DFT results

TiNbCo₄ intermetallic (F4̄3m) / DFT-LDA / DOS within ~0.4 eV of EF 1.400 states/eV per atom
As₂GaIn₂Sb (P3m1), zinc-for-gallium substitution (Zn_{Ga}), sublattice concentration 1/4 / DFT-LDA / DOS within ~0.4 eV of EF 0.124 states/eV per atom
NaTh₃ intermetallic (Pm3̄m) / r²SCAN+SOC (remark: doubtful) / DOS within ~0.4 eV of EF 1.303 states/eV per atom
InGaAsSb (R3m) / DFT (PBE) / DOS within ~0.4 eV of EF 0.099 states/eV per atom
IrPt₄ intermetallic (I4/m) / rev-vdW-DF2 / DOS within ~0.4 eV of EF 1.452 states/eV per atom
niobium tungsten iridium oxide NbWIr₂O₈ (Cmmm), neutral tungsten-on-iridium antisite defect (W_{Ir}), periodic cell with 24 atoms / optB88-vdW (remark: doubtful) / DOS within ~0.4 eV of EF 0.367 states/eV per atom
ordered Hf₀.₂₅Zr₀.₇₅N (Pm3̄m) / r2SCAN meta-GGA / DOS within ~0.4 eV of EF 0.315 states/eV per atom / mixing energy relative to HfN and ZrN in the Fm3̄m structure 1.242 meV per atom
TaMoSe4 (P-6m2) / vdW-DF-C09 / DOS within ~0.4 eV of EF 0.365 states/eV per atom
MoS₂Se₂Ta (P6̄m2), neutral selenium-on-sulfur antisite defect (Se_{S}), periodic cell with 24 atoms / PBE+D3(BJ) (remark: doubtful) / DOS within ~0.4 eV of EF 0.381 states/eV per atom
C₃Ge₄Si₇ (Imm2) / r2SCAN meta-GGA / DOS within ~0.4 eV of EF 0.085 states/eV per atom
Ga₂In₃Se₂Te₃ (C2/m), bromine-for-selenium substitution (Br_{Se}), with 25% bromine / DFT (PBEsol) / DOS within ~0.4 eV of EF 0.440 states/eV per atom
SrLiAl intermetallic (P6₃/mmc) / LAK (remark: doubtful) / DOS within ~0.4 eV of EF 0.633 states/eV per atom
AsIn₃Sb₂ (P3̄m1), phosphorus-for-arsenic substitution (P_{As}), sublattice concentration 1/4 / revTPSS (remark: doubtful) / DOS within ~0.4 eV of EF 0.466 states/eV per atom
AlGa₃N₂P₂ (P3m1) / DFT (PBEsol) / DOS within ~0.4 eV of EF 0.077 states/eV per atom
LaIrSi3 (I4mm), neutral Ir vacancy, 45-atom cell / optB86b-vdW / DOS within ~0.4 eV of EF 0.335 states/eV per atom
Mo₂Pt₃Au₃ intermetallic (P4mm), zinc-for-gold substitution (Zn_{Au}) (next to 4 Au, 4 Mo and 4 Pt), with 16.7% zinc / PBE+SOC / DOS within ~0.4 eV of EF 1.422 states/eV per atom
Ag (Fm-3m), Pd substituting for Ag, 6.25% Pd / DFT (PBE) / DOS within ~0.4 eV of EF 0.288 states/eV per atom
sodium aluminum silicide NaAlSi (P4/nmm) / revTPSS / DOS within ~0.4 eV of EF 0.143 states/eV per atom
scandium iridium arsenide ScIrAs (P6̄2m), sulfur-for-arsenic substitution (S_{As}) (next to 6 Ir and 3 Sc), with 16.7% sulfur / DFT (PBEsol) / DOS within ~0.4 eV of EF 0.425 states/eV per atom
SnGeSi (P-3m1), P substituting for Si, 1 in 8 / DFT (PBE) / DOS within ~0.4 eV of EF 0.136 states/eV per atom
Ti₂PdAu intermetallic (Pmm2), gallium-for-gold substitution (Ga_{Au}), with 12.5% gallium / DFT (PBEsol) / DOS within ~0.4 eV of EF 1.105 states/eV per atom
Hf4CN3 (Pm-3m) / r2SCAN meta-GGA / DOS within ~0.4 eV of EF 0.252 states/eV per atom
PdAuAg₆ intermetallic (P4/mmm), neutral silver-on-gold antisite defect (Ag_{Au}), periodic cell with 32 atoms / DFT (PBEsol) / DOS within ~0.4 eV of EF 0.250 states/eV per atom
hafnium vanadium carbide Hf₂VC₃ (P2/m), scandium-for-hafnium substitution (Sc_{Hf}) (site 2 of 3), with 25% scandium / r2SCAN meta-GGA / DOS within ~0.4 eV of EF 0.265 states/eV per atom